DFT results

HISS predicts that interstitial H near the interface of HfO2/SiO2 on Si(001) (4.8 Å into the amorphous HfO2 from interface 2, the first interface of SiO2 with HfO2, bonded to 1 O at charge +1, bonded to 3 Hf at charge -1) (remark: one site in one model; the same calculation in HSE06 missed its lab check) has a transition level above valence band of Si (+1/-1) of 0.35 eV.